DFT results

α-Al2O3 [R-3c], interstitial N, charge +1, spin 1, about C1 symmetry / r2SCAN on HSE06 geometries (remark: a lower, rearranged state exists; the ground state is unsure) / spin population summed over all Al atoms: 0.06 electrons / spin population summed over all N atoms: 1.11 electrons / spin population summed over all O atoms: 0.83 electrons
wurtzite aluminium nitride [P6$_3$mc], germanium dopant on a nitrogen site, charge +1, spin 1, about Cs symmetry / r2SCAN on HSE06 geometries / spin population summed over all Al atoms: 0.45 electrons / spin population summed over all Ge atoms: 0.92 electrons / spin population summed over all N atoms: 0.64 electrons